4H-SiC(0001), with one OH on each top Si atom, surface O atom (bonded to H and Si, and to Al of the adsorbate; donating an H bond to O; 0.1 Å above the adsorbate-free surface's top heavy atom) beside intact adsorbed AlMe2Cl, coverage 1.02 per nm² by PBEsol ΔSCF on r²SCAN+rVV10 geometries (remark: its lab check passed, but had no case like this; an idealized termination) → O 1s core-electron binding energy (CEBE) from the adsorbate-free substrate's vacuum level on a scale anchored to one measured line 537.39 eV